Calculated properties

GaCaSiH (P-3m1, no. 164) by HSE06 -> calculated band-gap energy 0.67 eV
CaSrGe (Pnma, no. 62) by HSE06 -> calculated band-gap energy 0.87 eV
AgNbI6 (C2221) by HSE06 -> calculated band-gap energy 1.06 eV
CoAs2O7 (C2) by r²SCAN+U -> calculated band-gap energy 1.07 eV